Simulation summary

amorphous SiO2 with 2.1 OSiMe3 and 2.1 OH per nm², O atom (in C7H6O; bonded to C, and to Si of the surface) of reacted benzaldehyde (turned into C8H9O (with CH3 from the slab, on Si)), coverage 0.69 per nm²; r²SCAN ΔSCF on r²SCAN+rVV10 geometries (remark: its lab check passed, but had no case like this; one small patch, and a learned potential made the glass; the surface is metastable, as it has a lower form; other products may be lower); BE(O 1s) relative to E_vac of the surface prior to adsorption (single-line experimental calibration): 536.78 eV; ΔBE(O 1s) vs. the substrate peak: -0.80 eV; O 1s CLS in the initial-state approximation, relative to the substrate peak: -0.65 eV; final-state relaxation term in BE(O 1s) − BE(substrate O 1s): -0.15 eV